Calculated properties

compound	space group	system	theory	remark	result
Pd6SnTe2	I4mm	(100) surface, 6.0 Å film	HSE12s	doubtful: it includes the strain energy of another functional's geometry	surface energy 0.9 J/m²
Ti₃GaN(1 0 0) surface	P4/mbm, tetragonal	8.5 Å film	HSE06 hybrid DFT	doubtful: it includes the strain energy of another functional's geometry	surface energy 2.3 J/m²
SrPd₄Si₄(1 0 1) surface	I4/m, tetragonal	8.0 Å film	r2SCAN meta-GGA	-	surface energy 1.2 J/m²
Ti₄AuC₂As	P-6m2, hexagonal	Cu(Au), 1 in 4	r2SCAN meta-GGA	-	density of states within about 0.4 eV of the Fermi level 0.617 states/eV per atom
HgZn2Te3	Cc	(010) surface, 19.8 Å film	HSE06 hybrid DFT	-	electron affinity 3.9 eV
K2CdSnS4	I-42m	(001) surface, 16.8 Å film	vdW-DF-cx	-	electron affinity 5.5 eV
theta-Al₂Cu(1 0 1) surface	I4/mcm, tetragonal	7.5 Å film	EAM (force field)	-	surface energy 1.2 J/m²
Na₃POS₃	Cmc2₁, orthorhombic	neutral Pᵢ, 32-atom cell	evGW@r2SCAN	-	calculated widest gap near the Fermi level 3.329 eV; calculated gap between filled and empty levels 3.329 eV
TiN	-	La(Ti), 1 in 27	r2SCAN meta-GGA	-	density of states within about 0.4 eV of the Fermi level 0.396 states/eV per atom
RbTaP₂O₈	C2/m, monoclinic	neutral V(P), 36-atom cell	DFT (PBEsol)	-	net spin moment of the cell 1 μB; largest spin moment on one atom 0.606 μB
2H-ScCuO₂	P6₃/mmc, hexagonal	Hf(Sc), 1 in 8	DFT (PBEsol)	-	substitution energy 1.8 eV
CaMnIn₄S₈	R3m, rhombohedral	Ga(In) (4-fold site), 1 in 8	mTASK	not the ground state	density of states within about 0.4 eV of the Fermi level 0.026 states/eV per atom; spin polarisation near the Fermi level 98.19 %; net spin moment of the cell 10 μB; largest spin moment on one atom 4.596 μB
LaCu2P2	P4/nmm	(100) surface, 8.4 Å film	DFT (PBEsol)	-	surface energy 0.9 J/m²
CoAsS(0 1 0) surface	Pca2₁, orthorhombic	16.5 Å film	DFT-LDA	-	ionization potential 4.9 eV
FeC₆N₆H₈O₂	C2/m, monoclinic	F(O), 1 in 4	rVV10	-	net spin moment of the cell 7 μB; largest spin moment on one atom 3.328 μB
Hf₃ZrNi₄Ga₂Sb₂	C2, monoclinic	-	SG4	-	volume 17 Å³ per atom